First-principles data

## TlScO2 (Pmmn)
HSE06 results
calculated smallest direct gap: 2.82 eV